Simulation summary

compound & space group & system & measured & theory & result \\
\hline
tripotassium vanadate (K₃VO₄) & I4̄2m & - & - & r2SCAN meta-GGA & ε∞ 2.48; minimum optical phonon frequency at q = 0 58 cm-1; maximum zone-center phonon frequency with LO-TO splitting 862 cm-1; average frequency of the IR-active modes 125 cm-1 \\
Hf2CN & R-3m & - & - & anisotropic Eliashberg theory in r2SCAN & Tc (anisotropic Eliashberg, r2SCAN) 1.4 K \\
Cs₂NaSbCl₆ double perovskite & - & - & - & a fit to the RPA's screening (on r2SCAN's bands) & screening wave vector 1.22 Å⁻¹ \\
Pd₄InPbBi₂ & Cm & - & - & r2SCAN, for the best-conducting or the mean polarisation & Epl of the lowest plasmon mode (best-conducting or average polarization) 10.85 eV \\
Cd2WS4Br2 & Cm & - & - & r2SCAN+rVV10 & magnetic moment per atom 0.0 μB per atom \\
K₂LiCuSi₄ & Ama2 & - & - & r2SCAN meta-GGA & E_f -0.1 eV atom⁻¹ \\
Pb2InI5 & I4/mcm & - & - & r2SCAN+rVV10 & hole effective mass in the heaviest direction 1.04 m_e; separation ΔE between the top valence band and the next lower band at the hole band edge 0.70 eV; minimum CB to CB+1 separation ΔE_min around the CBM 0.44 eV; minimum splitting between the top two valence bands near the VBM 0.15 eV \\
BiPaO₄ & P4/nmm & - & - & r2SCAN meta-GGA & E_f -2.8 eV atom⁻¹ \\
YCCl & C2/m & - & band gap = 0 eV (a metal, no gap) & r2SCAN+rVV10 & calculated E_gap 0.0 eV \\
TaNbS & P4/nmm & - & - & vdW-DF-cx & volumetric mass density 10.25 g/cm^3; energy above the convex hull of competing phases 0 meV per atom; electronic DOS g(EF) 0.56 per eV per atom \\
Y₃Cu₃Sb₄ & I4̄3d & element: Sb & - & r2SCAN, harmonic & square root of the one-axis MSD of antimony atoms at 298 K calculated with the r²SCAN functional 0.076 angstrom \\
Ba(BH4)2 & R-3 & - & - & r2SCAN meta-GGA & calculated smallest valence-to-conduction band separation at the same k-point 5.49 eV \\